Computed values

LiScCl4, sheet by SevenNet-l3i5 (machine-learned potential) -> lowest zone-center optical phonon frequency (negative if imaginary) 88.27 cm⁻¹
tetragonal YOCl in P4/nmm by PBEsol -> ε(0) 16.8
InGaAs₂ in P3m1, -0.5% biaxial strain in the (0001) plane by PBEsol (remark: without LO-TO splitting) -> highest-frequency Γ mode without LO–TO splitting 249 cm⁻¹
Pb₂ZrGeN₄ in Cm by LDA -> CBM effective mass 0.47 m₀
CrZr4NbN6 in P-3m1, on the lattice of CrTi4NbN6 by PBEsol -> mean NN distance 2.090 angstrom, ⟨d⟩ from the Zr site to its 6 NNs 2.144 angstrom
PbHgSe₂ in P3m1 by PBE (remark: doubtful: it includes the strain energy of another functional's geometry) -> enthalpy of formation -0.26 eV per atom
LiTaO3 in R-3c, at 4 GPa by HSE06@PBE -> calculated minimum vertical band gap 5.275 eV; vs expt.: LiTaO3 (R3c) at ambient pressure: smallest direct gap 4.9 eV (298 K)
SrPb₂Zr₂Nb₂O₁₂ in R-3m by SevenNet-0+D3(BJ) (machine-learned potential) -> enthalpy of formation -2.61 eV per atom
AgSn in P3m1 by LDA -> calculated band gap 0.00 eV
Li₂Sr₆SbAsO₁₂ in R-3, -0.8% biaxial strain in the (11-20) plane by r2SCAN+SOC (remark: doubtful) -> directionally averaged hole effective mass (harmonic mean) 2.069 m₀
TiCoCu₂ in Pmmm by PW91 -> average electron speed at the Fermi level 3.168 10⁵ m/s, spin polarisation of the electronic states near the Fermi level -21.26 %, largest on-site spin moment 0.684 μB
Sr2TiSnO6 in P4/mmm, at 9 GPa by PBEsol -> lowest zone-center optical phonon frequency (negative if imaginary) -137.7 cm⁻¹
LiBaTiBiO₆ in F-43m, at 12 GPa by revPBE (remark: doubtful) -> directionally averaged hole effective mass (harmonic mean) 1.309 m₀
TaNb₃Co₁₂ in Pmm2, -1.2% uniaxial strain along [010] by SevenNet-0 (machine-learned potential) -> cell volume per atom 12.1 Å³/atom
LiTl₂VF₆ in C2/c by PBE+U -> enthalpy of formation -2.77 eV per atom
SiGe in Pmna by PET-MAD-S 1.6 (machine-learned potential) -> lowest zone-center optical phonon frequency (negative if imaginary) 80.76 cm⁻¹
AuCu₂AsSe₃S in Cm by PBE -> lattice parameter a 8.154 angstrom, unit-cell edge length b 8.003 angstrom, c 5.573 angstrom, mass per unit volume 6.100 g/cc, mean NN distance 2.373 angstrom, lattice angle β of the conventional cell 90.54 degrees
Al₂CTe in R3m, -1% uniaxial strain along [1-100] by PBE -> energy relative to the unstrained structure 0.964 meV per atom, uniaxial tensile stress (negative in compression) -1.570 GPa
TaMnCoAl in F-43m, -0.75% uniaxial strain along [110] by PBE (remark: doubtful: the gap is so narrow that the bands may be crossed or inverted) -> calculated minimum vertical band gap 0.117 eV
PdNi₃ in Cmmm by EAM (force field) -> isotropic shear modulus μ (Hill approximation) 62.02 GPa, Young's modulus E in the Hill approximation 164.3 GPa
Zn₅S₄Se in R3m by LDA -> enthalpy of formation -0.76 eV per atom
CdCl₂ in R-3m by PBE+D3(BJ) -> lowest zone-center optical phonon frequency (negative if imaginary) 127.3 cm⁻¹, average high-frequency dielectric constant 3.470, mean long-wavelength refractive index 1.863, double refraction (n_e − n_o) -0.164; vs expt.: refractive index 1.85 (at 589 nm, middle principal value)
MgAg₂ in Cmcm, at 12 GPa by MACE-MPA-0 (machine-learned potential) -> lowest zone-center optical phonon frequency (negative if imaginary) 62.94 cm⁻¹
Ga₃AlN₄ in P3m1, +1.6% uniaxial strain along [0001] by PBEsol+D3 -> directionally averaged hole effective mass (harmonic mean) 0.488 m₀, energy relative to the unstrained structure 3.124 meV per atom, uniaxial tensile stress (negative in compression) 5.678 GPa